{"formula": "hexagonal lanthanum oxide", "case": "complex formed by aluminum substituting for lanthanum and aluminum substituting for lanthanum, charge +1, spin 1/2, about C1 symmetry, nucleus: La with 7 O at 2.31 to 2.75 Å, 2.75 Å from the atom with the most spin", "xc": "DD-PBE0 on HSE06 geometries", "remark": "the isotropic part lacks core polarization", "isotropic hyperfine constant a_iso of ¹³⁹La [MHz]": -11.6, "¹³⁹La dipolar hyperfine term A_dip (A∥ = A_iso + 2A_dip) [MHz]": 20.3}